Calculated properties

compound, space group, system, theory, "ωp (r2SCAN + SOC correction, if any) [eV]"
PtAs, P-3m1, -, "the bands' velocities (r²SCAN, with PBEsol's spin-orbit correction)", 6.46
Y2W2C3, C2/m, -, "the bands' velocities (r²SCAN, with PBEsol's spin-orbit correction)", 2.80
SnLa3C, Pm-3m, -, "the bands' velocities (r²SCAN, with PBEsol's spin-orbit correction)", 2.97
Pb4Tl5, I4/mmm, -, "the bands' velocities (r²SCAN, with PBEsol's spin-orbit correction)", 5.05
Y2C2Te, C2/c, -, "the bands' velocities (r²SCAN, with PBEsol's spin-orbit correction)", 1.78
rock-salt LaTe, Fm-3m, -, "the bands' velocities (r²SCAN, with PBEsol's spin-orbit correction)", 4.93
Zr2Sc3Sb3, P63/mcm, -, "the bands' velocities (r²SCAN, with PBEsol's spin-orbit correction)", 2.98
Sc3Sb2Te, I4/mmm, -, "the bands' velocities (r²SCAN, with PBEsol's spin-orbit correction)", 3.64
La3As2Te, P-3m1, -, "the bands' velocities (r²SCAN, with PBEsol's spin-orbit correction)", 2.99
Sc5GeTe5, C2/m, -, "the bands' velocities (r²SCAN, with PBEsol's spin-orbit correction)", 2.51
Pb2Pd3Sb, P63/mmc, spin-orbit: if heavy, "the bands' velocities (r²SCAN, with PBEsol's spin-orbit correction)", 5.35
Pb3MgCa4, I4/mcm, -, "the bands' velocities (r²SCAN, with PBEsol's spin-orbit correction)", 1.91